Simulation summary

| crystal | space group | method | result |
|---|---|---|---|
| KNa₂Au₃Sb₂ | R3̄m | PET-OMAD-S (machine-learned potential) | Hill shear modulus 14.52 GPa; isotropic Young's modulus in the Voigt–Reuss–Hill (VRH) scheme 37.44 GPa; elastic tensor component C11 49.63 GPa; elastic tensor component C12 23.37 GPa; elastic tensor component C13 19.90 GPa; elastic tensor component C33 42.13 GPa |
| Ru₂Ni | C2/c | PET-OMat-S (machine-learned potential) | Hill shear modulus 115.3 GPa; isotropic Young's modulus in the Voigt–Reuss–Hill (VRH) scheme 301.4 GPa; ν (Hill average) 0.307; v_L (polycrystal) 6.062 km/s; transverse acoustic velocity v_T in polycrystalline form 3.200 km/s; Debye temperature (elastic) 455.1 K |